{"compound": "Sc3SeS2 (001)", "space_group": "#71", "system": "d_slab = 5.6 Å", "method": "optB86b-vdW", "work function Φ [eV]": 3.1}
{"compound": "IrRh", "space_group": "Pmmn", "system": "(110) surface, 11.0 Å film", "method": "r2SCAN", "work function Φ [eV]": 5.4}
{"compound": "HfPd2Au6", "space_group": "C2/m", "system": "(100) surface, 11.7 Å film", "method": "r²SCAN+SOC", "work function Φ [eV]": 4.7}
{"compound": "InSn (11-20)", "space_group": "#187", "system": "d_slab = 9.7 Å", "method": "optPBE-vdW", "work function Φ [eV]": 4.1}